{"compound": "S on the Si site at the (114)[1-10] symmetric tilt grain boundary in C11b WSi2", "system": "substituting on the most open Si site, one solute atom per 0.82 nm²", "method": "r2SCAN meta-GGA", "remark": "not checked against measurements", "energy of the segregated solute minus that of the solute on a substitutional site in bulk WSi2 [eV]": -1.58}
{"compound": "W substituting for Si at the coincidence interface of tetragonal WSi2(110) with N-terminated TiN(111)", "system": "one antisite atom per 0.71 nm², matched at 4:9 surface cells, rotated by 0.2°, TiN strained by 1.2% and 0.4%", "method": "DFT (PBEsol)", "remark": "not checked against measurements; an idealized interface, with no sites tried inside the TiN", "segregation energy at the most stable site, relative to a substitutional site in bulk WSi2 (negative = favorable segregation) [eV]": -3.09}